First-principles data

Crystal	Space group	Case	Functional	Remark	Result
Sc₃KO₄	No. 166	-	DFT-PBEsol	-	magnetic moment per atom 0.00 Bohr magnetons per atom
Co₅Th₈Si₉	No. 38	-	DFT-r2SCAN	the magnetic order is undecided	highest magnetic moment on any atom 0.27 Bohr magnetons; μ_0M_s 0.00 T; absolute value of the spin polarization at E_F 3 %; energetic preference for ferromagnetism over the lowest-lying alternative ordering -0.4 meV per magnetic atom
TaLiTe₂	No. 194	-	r²SCAN+rVV10	-	volume per atom 22.4 Å³/atom
Ni₅Sr₂KGe₅	No. 129	-	r²SCAN+rVV10	-	area-weighted mean surface energy from the Wulff construction 0.31 J/m²; percentage area of the main crystallographic form in the equilibrium habit 81 %; degree of flatness of the equilibrium particle shape 8.77; particle elongation (Gibbs–Wulff construction) 1
TiSiSe	P4/nmm	-	r²SCAN+rVV10	-	area-weighted mean surface energy from the Wulff construction 0.74 J/m²; percentage area of the main crystallographic form in the equilibrium habit 63 %; degree of flatness of the equilibrium particle shape 3.97; particle elongation (Gibbs–Wulff construction) 1; particle sphericity from the Wulff construction 0.69; formation energy E_f of 5 nm NPs -0.841 eV/atom
ScHf13As14	P63	-	DFT-r2SCAN	-	ρ 10.22 g/cm³; formation energy with respect to competing phases -2 meV/atom; cohesive energy per atom 5.72 eV/atom; density of states at the Fermi level 0.27 per eV per atom
HfRbAsS	No. 11	-	DFT-r2SCAN	-	modulus of rigidity 33 GPa; Young modulus 81 GPa
B9C2N9	P-6m2	-	DFT-HSE06	-	computed band gap 0.11 eV
Hf₄Te₂₃	No. 12	-	r²SCAN+D4	-	bulk modulus K 16 GPa
HfPdBa₂O₆	No. 225	-	r²SCAN+rVV10	-	bulk modulus K 174 GPa
Ti2CuAl3	R-3m	-	DFT-r2SCAN	-	formation energy -0.44 eV/atom
Hf9Mo4Ge	P63/mmc	-	DFT-r2SCAN	-	magnetic moment per atom 0.00 Bohr magnetons per atom
In2Ga4S9	Cmc21	-	DFT-HSE06	-	computed min. direct gap 2.80 eV
YPaO4	C2/m	-	r²SCAN, of the electrons alone, at long wavelengths	-	optical anisotropy Δn 0.008; refractive index (RI) 2.232
Li2YCuP2	P3m1	-	DFT-HSE06	-	computed min. direct gap 1.63 eV; computed band gap in the presence of spin-orbit coupling 0.46 eV
Zn₄HgTe₅	No. 82	hydrogen at an interstitial site (Hᵢ)	the study of a defect (r²SCAN, against HSE06's band edges)	-	ΔE_f of the defect at midgap under optimal growth conditions for its formation 1.89 eV